Computed values

A neutral Mg vacancy in MgPd3O6 [Cmmm] (40-atom cell, from the pure elements) was studied in r2SCAN+rVV10, where its defect formation enthalpy ΔH$_{f}$ equals 8.53 eV.

The (10-11) face of rhombohedral intermetallic Mg$_{4}$Au$_{2}$Sn [R-3m, rhombohedral] (11.9-Å-thick slab) was studied in HSE (remark: doubtful: it includes the strain energy of another functional's geometry), where its surface energy σ equals 0.79 J/m2.

The (11-20) face of rhombohedral intermetallic CoPtNi$_{3}$ [R3m, rhombohedral] (3.9-Å-thick slab) was studied in DFT-LDA (remark: doubtful: it includes the strain energy of another functional's geometry), where its surface energy σ equals 3.07 J/m2.

A (100) surface slab of intermetallic Zn$_{2}$In$_{3}$ (approx. thickness 11 Å, Al instead of the outermost In) was studied in DFT-LDA (remark: doubtful), where its DOS within ~0.2 eV of E$_{F}$ equals 0.487 states/eV per atom.

Within HSE, monoclinic AlGaBAs$_{3}$ [Cm, monoclinic] is found to have a volume per atom of 19.5 Å³ per atom.

Within r²SCAN, neutral C in an interstitial position in tetragonal intermetallic MgWRh$_{6}$ [P4/mmm, tetragonal] (32-atom supercell, elemental reference states) is found to have a defect formation enthalpy ΔH$_{f}$ of -0.28 eV.

Within vdW-DF-cx, the (100) surface of Ag2Sn [I4/mmm] (9.1 Å film) (remark: doubtful: it includes the strain energy of another functional's geometry) is found to have a surface energy σ of 0.91 J/m2.

hexagonal intermetallic CaNiPd$_{3}$Ga$_{6}$ [P-6m2, hexagonal] was studied in r2SCAN+rVV10, where its DOS within ~0.4 eV of E$_{F}$ equals 0.339 states/eV per atom.

The (11-20) face of rhombohedral intermetallic La$_{2}$Y$_{3}$ [R-3m, rhombohedral] (7.2-Å-thick slab) was studied in r2SCAN+SOC (remark: doubtful: it includes the strain energy of another functional's geometry), where its surface energy σ equals 1.02 J/m2.

Within r2SCAN+rVV10, Al substituting for V in MoVTe4 [P-3m1] (1 in 6) is found to have a cell parameter a of 3.590 Å, a cell length c of 28.12 Å, an avg. dopant–NN distance (6 neighbors) of 2.782 Å and a relative change in mean atomic volume of 0.934 %.

Within r2SCAN+SOC, the (1 0 0) face of tetragonal LaBaS$_{2}$F [P4/nmm, tetragonal] (4.2-Å-thick slab) is found to have an electron affinity χ of 2.99 eV.

The (1 1 0) face of cubic dipotassium hexafluoronickelate (K$_{2}$NiF$_{6}$) [Fm-3m, cubic] (5.7-Å-thick slab) was studied in HISS, where its E$_{vac}$ − E$_{VBM}$ equals 11.05 eV.

Substitutional Sc on the Ta site (site 1 of 3) in monoclinic Ta$_{6}$MoC$_{7}$ (tantalum molybdenum carbide) [C2/m, monoclinic] (1 of 18 replaced) was studied in r²SCAN, where its DOS within ~0.4 eV of E$_{F}$ equals 0.319 states/eV per atom.

Within HSE, the (11-20) face of trigonal intermetallic Ti$_{2}$V$_{4}$W$_{3}$ [P-3m1, trigonal] (8.7-Å-thick slab) is found to have a calculated energy gap of 0.00 eV.

Within GGA-PBEsol, triclinic AgZnInS$_{3}$ (silver zinc indium sulfide) [P1, triclinic] (remark: doubtful: it relaxed to a cell whose proportions differ from the given one's by over 8%) is found to have a lowest photon energy hν with α ≥ 10 μm⁻¹ of 2.298 eV, a reflectivity R(λ = 589 nm) of 25.08 %, a 589 nm refractive index of 2.957, an extinction coefficient at 589 nm of 0.360, a 193 nm refractive index of 2.384 and an extinction coefficient at 193 nm of 1.896.

Within GGA-PBEsol, the (1 0 0) face of tetragonal dihafnium silicide (Hf$_{2}$Si) [I4/mcm, tetragonal] (13.0-Å-thick slab) is found to have a calculated energy gap of 0.00 eV.